Calculated properties

unimolecular rate theory on CCSD(T)//PBE0-D3(BJ) predicts that gaseous SiI4 (10 Pa in 100 Pa of N2) (remark: the same calculation in ωB97M-V missed its lab check on main-group rates) has a log₁₀ k_uni,tot (s⁻¹), upper bound for one-step decomposition at T = 100 °C of -21.1, a log₁₀ k_uni,tot (s⁻¹), upper bound for one-step decomposition at T = 200 °C of -13.7, a log₁₀ k_uni,tot (s⁻¹), upper bound for one-step decomposition at T = 300 °C of -9.0, a log₁₀ k_uni,tot (s⁻¹), upper bound for one-step decomposition at T = 400 °C of -5.8 and a lower bound on the temperature at which the total one-step unimolecular decomposition rate reaches 0.01 s⁻¹ of 585 °C.
rev-vdW-DF2 predicts that O2 on P's site in free-standing monolayer phosphorene (remark: such values missed their lab check) has a (+/0) CTL above the VBM of -0.27 eV, a (+/0) CTL below the CBM of 1.05 eV, a vacuum-referenced (+1/0) charge transition level of -5.42 eV, a (0/−) CTL above the VBM of 0.81 eV, a (0/−) CTL below the CBM of -0.03 eV and a vacuum-referenced (0/-1) charge transition level of -4.34 eV.